We ran r²SCAN+rVV10 on the reaction SiH(NMe2)3 → SiH(NMe2)2* + NMe2* (SiH(NMe2)3 = tris(dimethylamino)silane) at a full inhibitor layer of (dimethylamino)trimethylsilane (bound by SiMe3(NMe2) → SiC5H14N* + ½ H2; 2.0 per nm²) on bare W(110) (1.48 nm² cell) (remark: not checked against measurements; other bonds change too; the inhibitors move aside, over an unknown barrier; the top may be a constrained point on the way into the layer) and found that its apparent barrier (transition state vs. separated reactants) is 0.76 eV.
We ran ωB97M-V//r²SCAN+rVV10 on the reaction O-H* + Hf(NMe2)4 → O-Hf(NMe2)3* + HNMe2 (Hf(NMe2)4 = tetrakis(dimethylamido)hafnium) at a full inhibitor layer of isopropanol (bound by iPrOH + OH* → C3H7O* + H2O; 5.0 per nm²) on amorphous HfO2 with 6.7 OH/nm² (lateral cell area: 1.19 nm²) (remark: not checked against measurements; from a constrained structure, not a true saddle; one patch of a glass that a learned potential made) and found that its apparent barrier (transition state vs. separated reactants) is 3.61 eV, its activation energy from the adsorbed state is 4.46 eV and its change in transition-state energy due to the inhibitor (inhibited − uninhibited, most favorable site on each) is 5.74 eV.
We ran optB88-vdW//r²SCAN+rVV10 on the reaction [C4H6O2]H* + RuO4 → [C4H6O2]ORuO2(OH)* at a full inhibitor layer of butanoic acid (bound by nPrCOOH → C4H7O2* + ½ H2; 6.3 per nm²), less one molecule per cell, on bare Ru(0001) slab (lateral cell area: 1.57 nm²) (remark: not checked against measurements; an unconfirmed saddle) and found that its apparent barrier (transition state vs. separated reactants) is 0.58 eV.
We ran r²SCAN+rVV10 on the reaction [C6H6N]* + AlHMe2 → Me* + [C6H6N]AlHMe* (AlHMe2 = hydridodimethylaluminium) at a full inhibitor layer of aniline (bound by aniline → C6H6N* + ½ H2; 4.5 per nm²), less one molecule per cell, on bare TiN(100) (1.78 nm² cell) (remark: not checked against measurements; a lower path may exist; its electronic state is in doubt; the top may be a constrained point on the way into the layer; the top of the way in, as none of the reaction's own was located) and found that its apparent barrier (transition state vs. separated reactants) is -0.22 eV.